Computed values

Task: estimate the PBEsol on HSE06 geometries result for Ca on Y's site next to N on O's site in cubic Y2O3 in Ia-3 (charge +1, spin 1/2, on the Y site with 6 O at a mean 2.28 Å, about C1 symmetry).
Answer: integrated spin density summed over all Ca sites 0.02 electrons, integrated spin density summed over all N sites 0.65 electrons, integrated spin density summed over all O sites 0.30 electrons and integrated spin density summed over all Y sites 0.03 electrons